First-principles data

With DFT (r2SCAN), we obtain for Bi2Si2O7 (#12) a strongest IR peak position of 834 1/cm, a maximum IR mode intensity of 2528 km/mol, a total IR intensity of 11799 km/mol and a highest LO frequency of the IR-active modes of 1107 1/cm.

With DFT (r2SCAN), we obtain for magnesium orthosilicate (#164) a strongest IR peak position of 856 1/cm, a maximum IR mode intensity of 1101 km/mol, a total IR intensity of 4160 km/mol and a highest LO frequency of the IR-active modes of 1085 1/cm.

Calculations on SnGe2Si (#122) with DFT (r2SCAN) yield a strongest IR peak position of 351 1/cm, a maximum IR mode intensity of 13.1 km/mol, a total IR intensity of 65.4 km/mol and a highest LO frequency of the IR-active modes of 391 1/cm.

Calculations on Sm(OH)2Cl (#62) with DFT (r2SCAN) yield a strongest IR peak position of 574 1/cm, a maximum IR mode intensity of 576 km/mol, a total IR intensity of 2894 km/mol and a highest LO frequency of the IR-active modes of 3734 1/cm.

With r²SCAN and HSE06, we obtain for Cs4Cu3F10 (#5) a strongest IR peak position of 460 1/cm, a maximum IR mode intensity of 577 km/mol, a total IR intensity of 2777 km/mol and a highest LO frequency of the IR-active modes of 519 1/cm.

With r²SCAN+rVV10 and r²SCAN, we obtain for Ba3AlS4Br (Pnma) a strongest IR peak position of 489 1/cm, a maximum IR mode intensity of 583 km/mol, a total IR intensity of 3033 km/mol and a highest LO frequency of the IR-active modes of 517 1/cm.

Calculations on Y2MnFeO6 (#14) with r²SCAN+U and HSE06 yield a strongest IR peak position of 346 1/cm, a maximum IR mode intensity of 1151 km/mol, a total IR intensity of 9725 km/mol and a highest LO frequency of the IR-active modes of 707 1/cm.

With DFT (r2SCAN), we obtain for AgHgVO4 (#5) a strongest IR peak position of 796 1/cm, a maximum IR mode intensity of 1529 km/mol, a total IR intensity of 5588 km/mol and a highest LO frequency of the IR-active modes of 889 1/cm.

Calculations on Ba5As2O2 (#46) with r²SCAN+rVV10 and r²SCAN yield a strongest IR peak position of 227 1/cm, a maximum IR mode intensity of 904 km/mol, a total IR intensity of 4649 km/mol and a highest LO frequency of the IR-active modes of 386 1/cm.

With r²SCAN+rVV10 and r²SCAN, we obtain for tungsten disulfide (#187) a strongest IR peak position of 356 1/cm, a maximum IR mode intensity of 6.15 km/mol, a total IR intensity of 6.75 km/mol and a highest LO frequency of the IR-active modes of 439 1/cm.

With DFT (r2SCAN), we obtain for Ag2MgSiS4 (I-42m) a strongest IR peak position of 481 1/cm, a maximum IR mode intensity of 1042 km/mol, a total IR intensity of 2832 km/mol and a highest LO frequency of the IR-active modes of 543 1/cm.

Calculations on Y3BiRu4O14 (#166) with PBEsol+U yield a strongest IR peak position of 570 1/cm, a maximum IR mode intensity of 7416 km/mol, a total IR intensity of 24813 km/mol and a highest LO frequency of the IR-active modes of 679 1/cm.